## dimerized Ge(100)-(2×1) with one terminal Ge-H bond per dimer atom, etch step (*Ge)2(*GeH)GeF + HF(g) → (*Ge)2GeF2 + *GeH2 (HF breaking the Ge-Ge dimer bond), lateral cell size: 1.28 nm²
RPBE//r²SCAN+rVV10 results
remark: not checked against measurements
pre-reaction adsorption energy (negative = favorable): -0.22 eV

## α-cristobalite SiO2(101) with 4.9 single silanols per nm², reaction O-AlMeCl* + NH2 → O-AlCl(CH2)* + NH3 (hydrogen abstraction by a radical; following O-H* + AlMe2Cl → O-AlMeCl* + CH4; the grafted Al is bonded to one O and one OH of the surface), 1.63 nm² cell
RPBE//r²SCAN+rVV10 results
remark: not checked against measurements; no other adsorption site was searched
adsorption energy prior to reaction (negative values indicate binding): 0.00 eV

## otherwise H-covered 4H-SiC(0001), reaction PH3(g) → PH2* + H* (dissociative adsorption) at two neighbouring top atoms (bare Si and bare Si), 0.98 nm² cell
RPBE//r²SCAN+rVV10 results
remark: not checked against measurements; its electronic state is in doubt
adsorption energy prior to reaction, negative for binding: -0.49 eV
reaction energy relative to the separated reactants: -2.55 eV

## clean (110) surface of GaAs strained in-plane by +1.5%, reaction AsH3(g) → AsH2* + H* (dissociative adsorption; AsH2 goes to the Ga atom and H to the As atom) at two bonded surface atoms (bare Ga and bare As), 1.39 nm² simulation cell
ωB97M-V//r²SCAN+rVV10 results
remark: not checked against measurements
adsorption energy prior to reaction, negative for binding: -0.67 eV
reaction energy relative to the separated reactants: -0.78 eV